Simulation summary

Task: estimate the M08-HX result for orthorhombic AgSbS2 (silver antimony sulfide) (Pnma) (at 3 GPa).
Answer: computed band gap 4.55 eV
Experiment gives AgSbS2 (phase not stated) at ambient pressure a band gap of 1.72 eV.

Task: estimate the HSEsol result for rhombohedral La2Mg3O6 (R3m).
Answer: computed band gap 1.99 eV

Q: What does DFT-PBEsol give for CaPt4O8 (R-3m)?
A: The computed band gap is 0.00 eV.

Q: What does DFT-r2SCAN give for tetragonal BeCu2Se4Ti (I-42m)?
A: The computed band gap is 0.74 eV.

Task: estimate the DFT-HSE06 result for tetragonal Be2Cd3SSe4 (I-4m2).
Answer: computed band gap 2.00 eV

Task: estimate the SCAN result for antiperovskite La3InN (Pm-3m) (+4.5% biaxial strain in the (001) plane).
Answer: computed band gap 0.00 eV

Q: What does DFT-HSE06 give for Y6ScGaN8 (P2/m)?
A: The computed band gap is 1.32 eV.

Task: estimate the HISS result for Ca5PdCd4 (P4/mmm).
Answer: computed band gap 0.00 eV

Task: estimate the r2SCAN+rVV10 result for tetragonal Ge3O8Sn5 (P4mm) (P4mm configuration, 50% heteroatomic pairs).
Answer: computed band gap 0.38 eV

Q: What does N12 give for tetragonal F6MoV (P4/mmm) (P4/mmm configuration, 67% heteroatomic pairs)?
A: The computed band gap is 0.00 eV.

Task: estimate the sX-LDA result for orthorhombic BaPb4Te5 (Immm).
Answer: computed band gap 1.43 eV

Task: estimate the mBEEF result for Mn2CoGe (F-43m) (at 12 GPa) (remark: doubtful).
Answer: computed band gap 0.00 eV

Q: What does DFT-HSE06 give for rhombohedral Nb3Ru4Zn (R-3m)?
A: The computed band gap is 0.00 eV.

Task: estimate the DFT-HSE06 result for monoclinic CoNi2Se4 (C2/m).
Answer: computed band gap 0.00 eV

Q: What does DFT-HSE06 give for rhombohedral Li2PbF6 (lithium hexafluoroplumbate) (R3)?
A: The computed band gap is 5.62 eV.

Q: What does DFT-HSE06 give for monoclinic Hf4Se5Te3 (Pm)?
A: The computed band gap is 0.66 eV.